Relaxed structures from a DFT study of F at the coincidence interface of Ir(111) with N-terminated wurtzite AlN(000-1)

They can include metastable forms and reference structures, such as a clean host or a free molecule. Learned potentials proposed many of the starting structures, and made any amorphous part.

A periodic cell (Al36FIr69N36), relaxed in r2SCAN with the first 30 atoms held:
142
Lattice="8.1561 4.7089 0 -8.1561 4.7089 0 0 0 23.4527" pbc="T T T"
N -0.908 1.564 20.079
N -3.626 3.134 20.088
N 1.811 3.134 20.088
N -3.626 6.273 20.079
N 1.811 6.273 20.079
N -0.908 7.843 20.088
N -6.345 4.703 20.174
N -0.908 4.703 20.174
N 4.53 4.703 20.174
Al -2.703 1.592 20.73
Al 2.735 1.592 20.73
Al 0.014 3.104 20.73
Al -2.753 4.704 20.73
Al 2.684 4.704 20.73
Al 8.121 4.704 20.73
Al 0.016 6.301 20.73
Al -2.704 7.813 20.73
Al 2.733 7.813 20.73
Ir -2.273 2.333 23.183
Ir 3.165 2.333 23.183
Ir 0.44 2.362 23.183
Ir -6.345 4.703 23.171
Ir -3.609 4.707 23.183
Ir -0.908 4.703 23.171
Ir 1.828 4.707 23.183
Ir 4.53 4.703 23.171
Ir 7.265 4.707 23.183
Ir 0.446 7.042 23.183
Ir -2.278 7.071 23.183
Ir 3.159 7.071 23.183
Ir -0.908 1.564 1.943
Ir 1.821 1.558 1.93
Ir -4.997 3.91 1.929
Ir -2.27 3.931 1.93
Ir 0.44 3.911 1.929
Ir 3.168 3.93 1.93
Ir 5.878 3.911 1.93
Ir -3.628 6.273 1.943
Ir -0.897 6.267 1.93
Ir 1.81 6.272 1.943
Ir 4.54 6.267 1.93
Ir 0.449 8.64 1.93
Ir -3.626 3.133 4.128
Ir 1.812 3.133 4.128
Ir -0.907 7.842 4.128
Ir 0.464 0.79 4.154
Ir -0.922 3.139 4.154
Ir 4.515 3.14 4.154
Ir -4.981 5.474 4.153
Ir -2.255 5.498 4.155
Ir 0.455 5.473 4.153
Ir 3.181 5.498 4.153
Ir 5.893 5.473 4.154
Ir 1.797 7.849 4.155
Ir -2.267 2.349 6.363
Ir 3.17 2.348 6.364
Ir 0.453 2.351 6.365
Ir -6.344 4.7 6.364
Ir -3.624 4.703 6.362
Ir -0.91 4.705 6.364
Ir 1.814 4.703 6.364
Ir 4.533 4.706 6.364
Ir 7.253 4.704 6.363
Ir -2.268 7.061 6.364
Ir 0.452 7.055 6.363
Ir 3.172 7.059 6.362
Ir -0.901 1.565 8.628
Ir 1.781 1.561 8.578
Ir -4.953 3.938 8.582
Ir -2.264 3.881 8.584
Ir 0.466 3.949 8.573
Ir 3.191 3.892 8.575
Ir 5.918 3.94 8.585
Ir -3.626 6.276 8.628
Ir -0.937 6.287 8.586
Ir 1.812 6.27 8.627
Ir 4.498 6.291 8.585
Ir 0.457 8.593 8.586
Ir 0.293 0.505 10.733
Ir 4.847 3.134 10.731
Ir -0.656 3.152 10.735
Ir -2.414 5.241 10.734
Ir 3.058 5.261 10.736
Ir -5.122 5.692 10.735
Ir 5.75 5.739 10.734
Ir 0.295 5.763 10.733
Ir 2.099 7.839 10.733
F 1.808 3.14 11.138
N 0.01 0.024 12.732
N 5.407 3.129 12.731
N -2.707 4.738 12.731
N 0.019 6.25 12.732
N 5.459 6.246 12.731
N 2.683 7.838 12.731
N -0.115 3.136 12.758
N 2.776 4.802 12.759
N -5.382 6.175 12.755
Al 1.811 3.135 12.982
Al -3.625 3.134 13.181
Al -0.907 7.843 13.189
Al -0.918 1.561 13.316
Al -6.346 4.689 13.294
Al -0.92 4.714 13.295
Al 4.545 4.71 13.295
Al -3.617 6.267 13.315
Al 1.814 6.285 13.316
N -3.626 3.134 15.118
N 1.811 3.134 15.056
N -0.907 7.843 15.122
N -0.909 1.558 15.199
N -6.35 4.697 15.183
N -0.911 4.713 15.183
N 4.539 4.703 15.183
N -3.62 6.275 15.199
N 1.807 6.279 15.199
Al 2.7 1.581 15.709
Al -5.431 3.14 15.743
Al 0.022 3.141 15.708
Al -2.719 4.695 15.743
Al 2.712 4.68 15.708
Al -0.01 6.278 15.745
Al 5.428 6.277 15.744
Al -2.711 7.849 15.744
Al 0 9.402 15.744
N 2.708 1.565 17.623
N -5.435 3.142 17.64
N 0.004 3.143 17.623
N 5.439 3.142 17.641
N -2.715 4.697 17.64
N 2.722 4.695 17.623
N -0.01 6.272 17.641
N 5.428 6.272 17.64
N 0.004 9.406 17.641
Al -0.905 1.568 18.188
Al -3.626 3.134 18.21
Al 1.811 3.134 18.201
Al -6.343 4.707 18.224
Al -0.905 4.701 18.224
Al 4.526 4.703 18.224
Al -3.63 6.274 18.188
Al 1.813 6.27 18.188
Al -0.907 7.843 18.211

A periodic cell (Al36FIr69N36), relaxed in r2SCAN with the first 30 atoms held:
142
Lattice="8.1561 4.7089 0 -8.1561 4.7089 0 0 0 23.4527" pbc="T T T"
N -0.908 1.564 20.079
N -3.626 3.134 20.088
N 1.811 3.134 20.088
N -3.626 6.273 20.079
N 1.811 6.273 20.079
N -0.908 7.843 20.088
N -6.345 4.703 20.174
N -0.908 4.703 20.174
N 4.53 4.703 20.174
Al -2.703 1.592 20.73
Al 2.735 1.592 20.73
Al 0.014 3.104 20.73
Al -2.753 4.704 20.73
Al 2.684 4.704 20.73
Al 8.121 4.704 20.73
Al 0.016 6.301 20.73
Al -2.704 7.813 20.73
Al 2.733 7.813 20.73
Ir -2.273 2.333 23.183
Ir 3.165 2.333 23.183
Ir 0.44 2.362 23.183
Ir -6.345 4.703 23.171
Ir -3.609 4.707 23.183
Ir -0.908 4.703 23.171
Ir 1.828 4.707 23.183
Ir 4.53 4.703 23.171
Ir 7.265 4.707 23.183
Ir 0.446 7.042 23.183
Ir -2.278 7.071 23.183
Ir 3.159 7.071 23.183
Ir -0.926 1.569 1.944
Ir 1.802 1.56 1.933
Ir -5.018 3.914 1.927
Ir -2.292 3.934 1.929
Ir 0.419 3.913 1.926
Ir 3.147 3.933 1.928
Ir 5.856 3.914 1.929
Ir -3.65 6.276 1.942
Ir -0.922 6.27 1.928
Ir 1.786 6.275 1.939
Ir 4.522 6.27 1.929
Ir 0.428 8.645 1.931
Ir -3.663 3.145 4.138
Ir -0.961 3.138 4.144
Ir 1.77 3.137 4.123
Ir -5.025 5.478 4.146
Ir -2.293 5.503 4.149
Ir 3.132 5.511 4.127
Ir 5.85 5.48 4.15
Ir -0.943 7.846 4.121
Ir 0.412 0.787 4.17
Ir 4.476 3.144 4.155
Ir 0.417 5.476 4.154
Ir 1.758 7.856 4.157
Ir 1.748 4.716 6.349
Ir 4.465 4.718 6.343
Ir -2.318 2.359 6.363
Ir 0.395 2.367 6.368
Ir 3.107 2.353 6.367
Ir -6.397 4.703 6.375
Ir -3.675 4.716 6.361
Ir -0.964 4.709 6.357
Ir 7.185 4.707 6.374
Ir -2.333 7.059 6.356
Ir 0.389 7.062 6.361
Ir 3.119 7.06 6.354
Ir 3.109 3.937 8.504
Ir 5.783 3.963 8.542
Ir -0.953 1.578 8.616
Ir 1.714 1.57 8.578
Ir -5.005 3.948 8.566
Ir -2.335 3.87 8.59
Ir 0.403 3.964 8.588
Ir -3.724 6.288 8.615
Ir -1.031 6.328 8.61
Ir 1.736 6.287 8.623
Ir 4.424 6.291 8.596
Ir 0.405 8.605 8.569
Ir -0.704 3.124 10.726
Ir -2.416 5.26 10.738
Ir 3.023 5.336 10.727
Ir -5.184 5.617 10.729
Ir 5.742 5.679 10.734
Ir 0.238 0.462 10.768
Ir 0.258 5.796 10.771
Ir -1.729 7.767 10.791
Ir 2.165 7.825 10.751
F 2.474 3.1 11.049
N -2.594 1.535 12.731
N 0.047 3.12 12.686
N -2.611 4.705 12.728
N 2.891 4.803 12.736
N -5.282 6.132 12.746
N -5.387 3.113 12.753
N -8.028 4.742 12.808
N 0.129 6.219 12.812
N -2.54 7.816 12.75
Al 1.957 3.117 12.947
Al -3.548 3.116 13.193
Al -0.803 1.569 13.318
Al -6.242 4.673 13.332
Al -0.809 4.676 13.294
Al 4.677 4.673 13.254
Al -3.498 6.267 13.27
Al 1.922 6.259 13.341
Al -0.746 7.841 13.303
N 1.893 3.123 15.042
N -3.554 3.121 15.124
N -0.832 1.559 15.202
N -6.266 4.688 15.211
N -0.836 4.688 15.182
N 4.623 4.681 15.158
N -3.537 6.272 15.172
N 1.893 6.261 15.22
N -0.803 7.834 15.198
Al -2.657 1.553 15.736
Al 0.102 3.131 15.717
Al -2.649 4.687 15.736
Al 2.797 4.662 15.705
Al -5.371 6.286 15.704
Al -2.632 7.836 15.746
Al -5.358 3.127 15.76
Al -8.074 4.699 15.77
Al 0.072 6.251 15.763
N -2.688 1.555 17.635
N 0.05 3.136 17.627
N -2.673 4.692 17.636
N 2.77 4.685 17.622
N -5.401 6.272 17.621
N -2.676 7.844 17.642
N -5.393 3.135 17.651
N -8.106 4.699 17.659
N 0.035 6.257 17.654
Al -0.869 1.565 18.192
Al -3.587 3.128 18.209
Al 1.853 3.128 18.203
Al -6.3 4.705 18.228
Al -0.868 4.693 18.228
Al 4.567 4.696 18.227
Al -3.59 6.269 18.19
Al 1.855 6.26 18.191
Al -0.867 7.837 18.208

A periodic cell (Al36FIr69N36), relaxed in r2SCAN with the first 30 atoms held:
142
Lattice="8.1561 4.7089 0 -8.1561 4.7089 0 0 0 23.4527" pbc="T T T"
N -0.908 1.564 20.079
N -3.626 3.134 20.088
N 1.811 3.134 20.088
N -3.626 6.273 20.079
N 1.811 6.273 20.079
N -0.908 7.843 20.088
N -6.345 4.703 20.174
N -0.908 4.703 20.174
N 4.53 4.703 20.174
Al -2.703 1.592 20.73
Al 2.735 1.592 20.73
Al 0.014 3.104 20.73
Al -2.753 4.704 20.73
Al 2.684 4.704 20.73
Al 8.121 4.704 20.73
Al 0.016 6.301 20.73
Al -2.704 7.813 20.73
Al 2.733 7.813 20.73
Ir -2.273 2.333 23.183
Ir 3.165 2.333 23.183
Ir 0.44 2.362 23.183
Ir -6.345 4.703 23.171
Ir -3.609 4.707 23.183
Ir -0.908 4.703 23.171
Ir 1.828 4.707 23.183
Ir 4.53 4.703 23.171
Ir 7.265 4.707 23.183
Ir 0.446 7.042 23.183
Ir -2.278 7.071 23.183
Ir 3.159 7.071 23.183
Ir 1.828 1.544 1.924
Ir -0.903 1.553 1.939
Ir -4.988 3.896 1.926
Ir -2.262 3.917 1.925
Ir 0.444 3.897 1.926
Ir 3.177 3.916 1.927
Ir 5.887 3.903 1.924
Ir -3.618 6.262 1.935
Ir -0.889 6.254 1.927
Ir 1.818 6.257 1.936
Ir 4.547 6.253 1.924
Ir 0.457 8.629 1.922
Ir 0.478 0.767 4.137
Ir -3.604 3.113 4.134
Ir 1.819 3.112 4.11
Ir 4.527 3.117 4.145
Ir -4.962 5.455 4.132
Ir -2.239 5.476 4.146
Ir 3.195 5.478 4.146
Ir 5.904 5.455 4.145
Ir -0.899 7.816 4.12
Ir 1.812 7.822 4.126
Ir -0.905 3.116 4.151
Ir 0.472 5.455 4.161
Ir 3.196 2.318 6.33
Ir -6.324 4.673 6.343
Ir 7.288 4.692 6.334
Ir 0.477 7.027 6.344
Ir 3.184 7.019 6.333
Ir -2.246 2.312 6.379
Ir 0.47 2.321 6.36
Ir -3.61 4.668 6.351
Ir -0.887 4.666 6.359
Ir 1.843 4.656 6.36
Ir 4.554 4.671 6.365
Ir -2.244 7.034 6.351
Ir 1.858 1.53 8.495
Ir -4.952 3.854 8.52
Ir 5.999 3.863 8.524
Ir 0.526 8.551 8.543
Ir -2.258 3.838 8.604
Ir 3.232 3.802 8.626
Ir 0.49 3.875 8.571
Ir -3.586 6.184 8.557
Ir -0.921 6.213 8.553
Ir 1.811 6.189 8.581
Ir 4.492 6.221 8.559
Ir -0.859 1.525 8.653
Ir 3.109 1.965 10.733
Ir -0.697 3.199 10.741
Ir 7.576 4.461 10.749
Ir -2.394 5.336 10.726
Ir 0.264 5.718 10.745
Ir 2.058 7.685 10.7
Ir 5.056 3.456 10.845
Ir 2.992 5.239 10.754
Ir 5.622 6.054 10.807
F -6.387 5.024 11.103
N -0.072 3.15 12.72
N -5.512 3.189 12.693
N -2.751 4.822 12.719
N -2.773 1.647 12.822
N 2.751 1.742 12.75
N 8.034 4.711 12.755
N 2.707 4.829 12.785
N -0.01 6.254 12.769
N 5.407 3.227 12.868
Al -6.395 4.822 13.124
Al -3.684 3.237 13.214
Al 1.767 3.256 13.23
Al -0.955 1.595 13.307
Al -0.951 4.728 13.296
Al 4.494 4.787 13.341
Al 1.78 6.35 13.329
Al -3.639 6.362 13.331
Al -0.934 7.831 13.293
N -3.666 3.199 15.138
N 1.77 3.201 15.15
N -6.378 4.771 15.084
N -0.935 1.602 15.196
N -0.943 4.732 15.187
N 4.499 4.756 15.222
N -3.65 6.319 15.214
N 1.781 6.331 15.213
N -0.928 7.858 15.194
Al -0.013 0.024 15.728
Al -2.757 1.622 15.749
Al 2.674 1.614 15.72
Al -5.475 3.212 15.726
Al -0.029 3.173 15.756
Al 5.414 3.184 15.767
Al -2.748 4.743 15.759
Al 2.69 4.752 15.764
Al -0.032 6.295 15.77
N -0.003 0.014 17.631
N -2.743 1.593 17.644
N 2.689 1.584 17.626
N -5.459 3.179 17.63
N -0.019 3.164 17.648
N -2.729 4.724 17.649
N 5.42 3.168 17.657
N 2.706 4.727 17.653
N -0.023 6.283 17.657
Al -0.921 1.583 18.196
Al -3.645 3.16 18.21
Al 1.796 3.156 18.209
Al -6.36 4.731 18.238
Al -0.923 4.721 18.244
Al 4.516 4.73 18.236
Al -3.645 6.297 18.195
Al 1.798 6.301 18.198
Al -0.919 7.864 18.207

A periodic cell (Al36FIr68N36), relaxed in r2SCAN with the first 30 atoms held:
141
Lattice="8.1561 4.7089 0 -8.1561 4.7089 0 0 0 23.4527" pbc="T T T"
N -0.908 1.564 20.079
N -3.626 3.134 20.088
N 1.811 3.134 20.088
N -3.626 6.273 20.079
N 1.811 6.273 20.079
N -0.908 7.843 20.088
N -6.345 4.703 20.174
N -0.908 4.703 20.174
N 4.53 4.703 20.174
Al -2.703 1.592 20.73
Al 2.735 1.592 20.73
Al 0.014 3.104 20.73
Al -2.753 4.704 20.73
Al 2.684 4.704 20.73
Al 8.121 4.704 20.73
Al 0.016 6.301 20.73
Al -2.704 7.813 20.73
Al 2.733 7.813 20.73
Ir -2.273 2.333 23.183
Ir 3.165 2.333 23.183
Ir 0.44 2.362 23.183
Ir -6.345 4.703 23.171
Ir -3.609 4.707 23.183
Ir -0.908 4.703 23.171
Ir 1.828 4.707 23.183
Ir 4.53 4.703 23.171
Ir 7.265 4.707 23.183
Ir 0.446 7.042 23.183
Ir -2.278 7.071 23.183
Ir 3.159 7.071 23.183
Ir -0.922 1.568 1.945
Ir 1.809 1.564 1.93
Ir -5.008 3.916 1.933
Ir -2.281 3.934 1.933
Ir 0.428 3.916 1.933
Ir 3.156 3.934 1.937
Ir 5.866 3.915 1.93
Ir -3.64 6.276 1.946
Ir -0.908 6.272 1.934
Ir 1.801 6.279 1.944
Ir 4.529 6.27 1.937
Ir 0.437 8.646 1.934
Ir -3.648 3.139 4.127
Ir 1.79 3.138 4.134
Ir -0.927 7.859 4.14
Ir 0.444 0.8 4.157
Ir -0.941 3.147 4.16
Ir 4.493 3.149 4.159
Ir -5.003 5.48 4.161
Ir -2.274 5.505 4.154
Ir 0.433 5.479 4.154
Ir 3.145 5.497 4.176
Ir 5.869 5.484 4.153
Ir 1.774 7.856 4.159
Ir -2.297 2.363 6.37
Ir 0.411 2.361 6.39
Ir 3.135 2.365 6.369
Ir -6.378 4.717 6.377
Ir -3.663 4.718 6.361
Ir -0.938 4.719 6.376
Ir 1.779 4.712 6.386
Ir 4.506 4.713 6.376
Ir 7.22 4.719 6.363
Ir -2.297 7.068 6.358
Ir 0.421 7.069 6.366
Ir 3.14 7.076 6.364
Ir -2.297 3.939 8.524
Ir 1.714 1.625 8.634
Ir 3.141 3.904 8.6
Ir -5.002 3.958 8.585
Ir 0.405 3.958 8.62
Ir 5.888 3.951 8.566
Ir -3.684 6.303 8.618
Ir -0.963 6.288 8.608
Ir 1.768 6.284 8.627
Ir 4.466 6.291 8.574
Ir 0.407 8.623 8.596
Ir -0.95 1.599 8.664
Ir 0.321 0.561 10.731
Ir 4.878 3.12 10.742
Ir -2.412 5.341 10.73
Ir 3.004 5.255 10.733
Ir 5.696 5.626 10.735
Ir -5.148 5.72 10.735
Ir 0.314 5.759 10.746
Ir 2.011 7.87 10.713
F -2.904 3.091 11.047
N -8.081 4.704 12.711
N 2.781 4.712 12.719
N -2.602 4.816 12.726
N 5.542 6.109 12.748
N -5.359 6.225 12.729
N 0.086 6.236 12.717
N -2.703 7.819 12.739
N 2.74 7.82 12.684
N 0.054 3.09 12.8
Al -3.503 3.112 12.958
Al 1.836 3.11 13.192
Al -0.86 7.827 13.185
Al -0.823 1.562 13.283
Al -0.809 4.643 13.252
Al -6.283 4.679 13.277
Al 4.567 4.653 13.316
Al -3.575 6.269 13.328
Al 1.881 6.261 13.3
N -3.569 3.119 15.036
N 1.882 3.118 15.142
N -0.867 7.827 15.116
N -0.866 1.532 15.191
N -6.301 4.687 15.166
N -0.86 4.698 15.164
N 4.563 4.679 15.194
N -3.587 6.261 15.204
N 1.858 6.259 15.182
Al -2.689 1.562 15.703
Al -5.363 3.126 15.703
Al 0.05 3.121 15.691
Al -2.674 4.667 15.702
Al -5.406 6.261 15.745
Al 0.03 6.26 15.73
Al -2.672 7.833 15.748
Al 0.04 9.388 15.734
Al 2.757 4.679 15.75
N -5.406 3.133 17.618
N 0.025 3.132 17.619
N -2.69 4.685 17.62
N 2.746 4.693 17.647
N -5.423 6.258 17.644
N 0.016 6.264 17.633
N 5.449 6.266 17.622
N -2.693 7.842 17.644
N 0.031 9.395 17.637
Al -0.887 1.56 18.177
Al -3.602 3.126 18.2
Al 1.827 3.125 18.2
Al -6.32 4.691 18.221
Al -0.885 4.691 18.211
Al 4.553 4.701 18.221
Al -3.602 6.259 18.186
Al 1.835 6.27 18.186
Al -0.884 7.834 18.206

A periodic cell (Al36FIr69N36), relaxed in r2SCAN with the first 30 atoms held:
142
Lattice="8.1561 4.7089 0 -8.1561 4.7089 0 0 0 23.4527" pbc="T T T"
N -0.908 1.564 20.079
N -3.626 3.134 20.088
N 1.811 3.134 20.088
N -3.626 6.273 20.079
N 1.811 6.273 20.079
N -0.908 7.843 20.088
N -6.345 4.703 20.174
N -0.908 4.703 20.174
N 4.53 4.703 20.174
Al -2.703 1.592 20.73
Al 2.735 1.592 20.73
Al 0.014 3.104 20.73
Al -2.753 4.704 20.73
Al 2.684 4.704 20.73
Al 8.121 4.704 20.73
Al 0.016 6.301 20.73
Al -2.704 7.813 20.73
Al 2.733 7.813 20.73
Ir -2.273 2.333 23.183
Ir 3.165 2.333 23.183
Ir 0.44 2.362 23.183
Ir -6.345 4.703 23.171
Ir -3.609 4.707 23.183
Ir -0.908 4.703 23.171
Ir 1.828 4.707 23.183
Ir 4.53 4.703 23.171
Ir 7.265 4.707 23.183
Ir 0.446 7.042 23.183
Ir -2.278 7.071 23.183
Ir 3.159 7.071 23.183
Ir -0.909 1.564 1.935
Ir 1.819 1.56 1.926
Ir -5.002 3.913 1.917
Ir -2.271 3.929 1.927
Ir 0.442 3.911 1.917
Ir 3.172 3.934 1.917
Ir 5.879 3.91 1.926
Ir -3.628 6.273 1.931
Ir -0.898 6.262 1.917
Ir 1.809 6.273 1.936
Ir 4.537 6.269 1.918
Ir 0.449 8.637 1.917
Ir 0.46 0.792 4.139
Ir -3.62 3.129 4.112
Ir -0.922 3.138 4.139
Ir 1.804 3.13 4.112
Ir 4.512 3.139 4.134
Ir -4.979 5.473 4.133
Ir -2.256 5.502 4.134
Ir 0.45 5.475 4.132
Ir 3.183 5.494 4.132
Ir 5.895 5.475 4.137
Ir -0.907 7.85 4.113
Ir 1.799 7.853 4.133
Ir 3.175 2.34 6.34
Ir -2.284 2.366 6.339
Ir 0.475 2.359 6.341
Ir -6.332 4.699 6.341
Ir -3.619 4.714 6.339
Ir -0.907 4.719 6.342
Ir 1.824 4.712 6.33
Ir 4.518 4.698 6.341
Ir 7.243 4.682 6.34
Ir 0.454 7.045 6.33
Ir -2.279 7.061 6.34
Ir 3.158 7.064 6.33
Ir -0.907 1.567 8.429
Ir 0.491 3.891 8.497
Ir 4.538 6.324 8.498
Ir 0.406 8.613 8.495
Ir 1.777 1.547 8.583
Ir -4.954 3.926 8.559
Ir -2.233 3.899 8.581
Ir 3.161 3.888 8.56
Ir 5.891 3.961 8.582
Ir -3.624 6.275 8.585
Ir -0.928 6.301 8.561
Ir 1.812 6.278 8.611
Ir 4.723 3.118 10.732
Ir -2.375 5.33 10.732
Ir -5.065 5.66 10.732
Ir -0.44 3.692 10.813
Ir -7.446 4.793 10.814
Ir 2.71 5 10.802
Ir 5.166 5.612 10.813
Ir 0.263 6.125 10.803
Ir 2.47 7.684 10.803
F -0.905 1.557 10.97
N 0.007 3.185 12.737
N 5.387 6.251 12.738
N 0.044 9.375 12.738
N 5.381 3.139 12.766
N -2.683 4.749 12.767
N -5.413 6.218 12.766
N 0.016 6.299 12.85
N 2.686 4.699 12.851
N 2.738 7.813 12.851
Al -0.906 1.561 13.186
Al 1.822 3.101 13.255
Al -3.602 3.155 13.255
Al -6.313 4.669 13.339
Al -0.893 4.742 13.338
Al 4.489 4.692 13.339
Al -3.624 6.272 13.327
Al -0.936 7.847 13.255
Al 1.813 6.271 13.374
N -0.906 1.562 15.118
N -3.606 3.142 15.171
N 1.812 3.111 15.17
N -6.342 4.697 15.215
N -0.902 4.706 15.215
N 4.526 4.703 15.215
N -3.625 6.272 15.219
N 1.812 6.272 15.25
N -0.924 7.852 15.17
Al -0.001 3.126 15.742
Al 8.151 4.705 15.743
Al 5.443 6.274 15.743
Al -5.422 3.135 15.77
Al 5.433 3.139 15.772
Al -2.71 4.703 15.772
Al 2.713 4.687 15.77
Al -5.441 6.264 15.772
Al -0.011 6.284 15.77
N -0.005 3.134 17.639
N 5.438 6.268 17.639
N 0.002 9.414 17.639
N -5.433 3.142 17.658
N 5.434 3.141 17.658
N -2.71 4.701 17.658
N 2.723 4.694 17.658
N -5.444 6.265 17.658
N -0.011 6.272 17.658
Al -0.907 1.563 18.206
Al -3.62 3.133 18.214
Al 1.809 3.129 18.215
Al -6.346 4.702 18.24
Al -0.905 4.701 18.24
Al 4.531 4.704 18.24
Al -3.625 6.272 18.208
Al 1.812 6.272 18.201
Al -0.909 7.847 18.214

A periodic cell (Al36FIr68N36), relaxed in r2SCAN with the first 30 atoms held:
141
Lattice="8.1561 4.7089 0 -8.1561 4.7089 0 0 0 23.4527" pbc="T T T"
N -0.908 1.564 20.079
N -3.626 3.134 20.088
N 1.811 3.134 20.088
N -3.626 6.273 20.079
N 1.811 6.273 20.079
N -0.908 7.843 20.088
N -6.345 4.703 20.174
N -0.908 4.703 20.174
N 4.53 4.703 20.174
Al -2.703 1.592 20.73
Al 2.735 1.592 20.73
Al 0.014 3.104 20.73
Al -2.753 4.704 20.73
Al 2.684 4.704 20.73
Al 8.121 4.704 20.73
Al 0.016 6.301 20.73
Al -2.704 7.813 20.73
Al 2.733 7.813 20.73
Ir -2.273 2.333 23.183
Ir 3.165 2.333 23.183
Ir 0.44 2.362 23.183
Ir -6.345 4.703 23.171
Ir -3.609 4.707 23.183
Ir -0.908 4.703 23.171
Ir 1.828 4.707 23.183
Ir 4.53 4.703 23.171
Ir 7.265 4.707 23.183
Ir 0.446 7.042 23.183
Ir -2.278 7.071 23.183
Ir 3.159 7.071 23.183
Ir 1.816 1.559 1.932
Ir -5 3.918 1.947
Ir -2.274 3.933 1.931
Ir 0.434 3.909 1.929
Ir 3.166 3.933 1.935
Ir 5.873 3.909 1.928
Ir -3.631 6.275 1.943
Ir -0.895 6.265 1.944
Ir 1.807 6.274 1.942
Ir 4.535 6.27 1.932
Ir 0.445 8.641 1.929
Ir -0.92 1.562 1.953
Ir -3.63 3.13 4.135
Ir 1.806 3.138 4.129
Ir -0.916 7.851 4.131
Ir 0.462 0.792 4.156
Ir -0.928 3.147 4.159
Ir 4.507 3.146 4.157
Ir -4.988 5.487 4.168
Ir -2.265 5.503 4.164
Ir 0.451 5.473 4.161
Ir 3.173 5.497 4.155
Ir 5.888 5.478 4.153
Ir 1.789 7.846 4.163
Ir -2.276 2.34 6.375
Ir 0.454 2.358 6.374
Ir 3.162 2.376 6.39
Ir -6.351 4.701 6.376
Ir -3.641 4.7 6.359
Ir -0.921 4.709 6.377
Ir 1.818 4.697 6.382
Ir 4.504 4.697 6.404
Ir 7.239 4.712 6.358
Ir 3.163 7.041 6.372
Ir -2.296 7.072 6.376
Ir 0.435 7.053 6.364
Ir -0.913 1.574 8.617
Ir 1.77 1.55 8.556
Ir -4.962 3.946 8.569
Ir -2.289 3.876 8.589
Ir 5.855 3.945 8.581
Ir 0.453 3.956 8.562
Ir 1.798 6.219 8.615
Ir 4.419 6.213 8.594
Ir -3.666 6.308 8.621
Ir -0.964 6.295 8.583
Ir 0.439 8.584 8.583
Ir 3.088 5.109 10.635
Ir 0.302 0.505 10.717
Ir -0.686 3.137 10.715
Ir 4.928 3.14 10.731
Ir -2.399 5.259 10.729
Ir -5.119 5.691 10.702
Ir 0.302 5.749 10.706
Ir 5.742 5.737 10.712
Ir 2.115 7.821 10.713
F 1.957 3.296 11.004
N 0.027 0.018 12.72
N -0.065 3.129 12.709
N -2.695 4.73 12.723
N 2.806 4.792 12.739
N -5.379 6.192 12.71
N 0.043 6.242 12.713
N 5.48 6.248 12.716
N -2.722 7.835 12.742
N 2.701 7.836 12.704
Al 1.844 3.148 12.96
Al -3.612 3.127 13.168
Al -0.881 7.835 13.186
Al -0.893 1.561 13.295
Al -6.329 4.69 13.274
Al -0.896 4.704 13.272
Al 4.566 4.712 13.283
Al -3.609 6.265 13.297
Al 1.845 6.275 13.284
N 1.826 3.134 15.043
N -3.614 3.132 15.107
N -0.889 7.84 15.118
N -0.893 1.56 15.182
N -6.333 4.698 15.165
N -0.895 4.706 15.163
N 4.555 4.703 15.174
N -3.61 6.273 15.183
N 1.823 6.276 15.178
Al -2.713 1.568 15.734
Al 2.712 1.582 15.701
Al -5.419 3.137 15.731
Al 0.038 3.14 15.7
Al -2.706 4.693 15.729
Al 2.727 4.681 15.698
Al 0.007 6.273 15.731
Al -2.698 7.847 15.733
Al 0.015 9.403 15.733
N -5.429 3.141 17.632
N 0.012 3.142 17.617
N -2.706 4.697 17.631
N 2.73 4.695 17.617
N -5.441 6.273 17.618
N -0.001 6.269 17.632
N 5.437 6.272 17.634
N -2.709 7.849 17.633
N 0.013 9.406 17.633
Al -0.898 1.567 18.186
Al -3.619 3.134 18.206
Al 1.818 3.134 18.198
Al -6.336 4.706 18.22
Al -0.899 4.7 18.22
Al 4.534 4.703 18.219
Al -3.622 6.273 18.184
Al 1.82 6.269 18.185
Al -0.9 7.841 18.205
